First-principles data

r2SCAN run on Y-Zr-Pd compound YZr2Pd9 [P4/mmm, no. 123] finished: CIELAB lightness = 83, CIELAB a* = -2, yellowness (b*) = -2, metric chroma C*ab = 3
r²SCAN+rVV10 run on Cs-Rb-Na-Bi compound CsRb4NaBi2 [P-6m2, no. 187] finished: CIELAB lightness = 62, CIELAB a* = 8, yellowness (b*) = 2, metric chroma C*ab = 8
r2SCAN run on lanthanum platinum zinc boride (La2Pt6ZnB) [R-3m, no. 166] finished: CIELAB lightness = 79, CIELAB a* = -5, yellowness (b*) = 4, metric chroma C*ab = 6
r²SCAN+rVV10 run on gold indium telluride (Au2InTe4) [I4_1/amd, no. 141] finished: CIELAB lightness = 75, CIELAB a* = -4, yellowness (b*) = 8, metric chroma C*ab = 9
r2SCAN run on yttrium scandium selenide (YScSe2) [R3m, no. 160] finished: CIELAB lightness = 71, CIELAB a* = 3, yellowness (b*) = 28, metric chroma C*ab = 28
r2SCAN run on Ta-Nb-Ir compound TaNb2Ir [Ama2, no. 40] finished: CIELAB lightness = 84, CIELAB a* = 0.00, yellowness (b*) = 0.00, metric chroma C*ab = 0.00
r2SCAN run on Li-Ca-Rh compound LiCa2Rh3 [R-3m, no. 166] finished: CIELAB lightness = 82, CIELAB a* = -3, yellowness (b*) = 1, metric chroma C*ab = 3
r2SCAN run on Mg-Cu-In compound Mg2Cu9In [R-3m, no. 166] finished: CIELAB lightness = 87, CIELAB a* = 4, yellowness (b*) = 7, metric chroma C*ab = 9
r2SCAN run on Ta-Pt-Sn compound Ta6PtSn [Pm-3, no. 200] finished: CIELAB lightness = 84, CIELAB a* = -1, yellowness (b*) = 7, metric chroma C*ab = 7
r2SCAN run on V4AuSiC2 [P-6m2, no. 187] finished: CIELAB lightness = 78, CIELAB a* = 5, yellowness (b*) = 4, metric chroma C*ab = 6
r2SCAN run on ScHfPtZn [F-43m] finished: CIELAB lightness = 66, CIELAB a* = 15, yellowness (b*) = 2, metric chroma C*ab = 15
r2SCAN run on Sr2Cu4Ge3Sb [P-4m2, no. 115] finished: CIELAB lightness = 73, CIELAB a* = 9, yellowness (b*) = 15, metric chroma C*ab = 18